Simulation summary

Calculations on the V_Zn–Hᵢ pair in ZnO (charge +1, spin 1, about Cs symmetry, nucleus: Zn with 4 O at 1.94 to 2.01 Å, 2.01 Å from the atom with the most spin, mean of 2 alike, the lower in isotropic coupling's size of 2 such) with r2SCAN on HSE06 geometries (remark: the isotropic part lacks core polarization) yield a ⁶⁷Zn isotropic hyperfine interaction A_iso of -9.97 MHz and a ⁶⁷Zn anisotropic hyperfine constant b (A∥ = a + 2b) of -1.06 MHz.
Calculations on a vacancy of Zn in InGaZnO4 (P2/m) (Ga and Zn ordered in rows, charge -1, spin 1/2, about Cs symmetry, nucleus: Zn with 4 O at 1.96 to 2.02 Å, 4.39 Å from the atom with the most spin) with PBEsol on HSE06 geometries (remark: this charge is never the stable one; the isotropic part lacks core polarization) yield a ⁶⁷Zn isotropic hyperfine interaction A_iso of -3.82 MHz and a ⁶⁷Zn anisotropic hyperfine constant b (A∥ = a + 2b) of 0.95 MHz.